Computed values

formula, functional, remark, result
I transfer from adsorbed MoO2I to the Mo/Si-terminated tetragonal MoSi2(110) surface to give MoO2* and I*, r²SCAN+rVV10//rev-vdW-DF2, the same calculation in rev-vdW-DF2 missed its lab check; the saddle has no imaginary mode on a rigid slab, activation barrier relative to the adsorbed reactant 0.43 eV
the reaction Al(N(CH3)2)2F* → Al(N(CH3)2)F* + N(CH3)2* on Al-terminated D023-ZrAl3(110), rev-vdW-DF2, this method missed its lab check, activation barrier relative to the adsorbed reactant 0.82 eV; ETS − E(gas-phase reactant) -2.28 eV